First-principles data

* V_O–N complex near the interface of SiO<sub>2</sub> with Si(001), model 3, at a depth of 0.3 Å in the Si from interface 1: HISS (remark: one site in one model; shallow levels aren't counted; includes a wider rearrangement of the stack; its depth differs with its charge) stable charge state at the Si VBM 1 e, stable charge q with the Fermi energy at the bottom of the Si conduction band -1 e
* indium on the silicon site near the Si<sub>4</sub>O<sub>5</sub>N<sub>2</sub>/silicon(001) interface, at a depth of 3.4 Å in the Si from interface 1: HISS (remark: one site in one model; shallow levels aren't counted) stable charge state at the Si VBM 0.00 e, stable charge q with the Fermi energy at the bottom of the Si conduction band -1 e
* O vacancy near the interface of HfO2/SiO2 on Si(001) (model 2), within amorphous SiO<sub>2</sub>, 0.6 Å from interface 3 (second SiO<sub>2</sub>/HfO<sub>2</sub> boundary), site bound to 1 Hf + 1 Si: HISS (remark: one site in one model; shallow levels aren't counted; a nearby site is lower; a lower state of another sort isn't counted) stable charge state at the Si VBM 2 e, stable charge q with the Fermi energy at the bottom of the Si conduction band 0.00 e
* Si vacancy near the Si<sub>2</sub>N<sub>2</sub>O/Si(001) interface, at a depth of 3.5 Å in the Si from interface 1: TASK (remark: one site in one model; shallow levels aren't counted; a nearby site is lower; a lower state of another sort isn't counted; a broken-symmetry spin state) stable charge state at the Si VBM 0.00 e, stable charge q with the Fermi energy at the bottom of the Si conduction band -2 e